Simulation summary

- orthorhombic CdLiNaO₄Si (Pmm2): GGA-PBEsol (remark: doubtful: the cell and its end members may not have kept one structure) mixing enthalpy with respect to Pmm2 Li₂CdSiO₄ and Pmm2 Na₂CdSiO₄ 7.386 meV per atom
- trigonal hafnium zirconium tantalum selenide HfZrTaSe₆ (P312): DFT-LDA (remark: doubtful: it includes the strain energy of another functional's geometry) E_f -1.15 eV per atom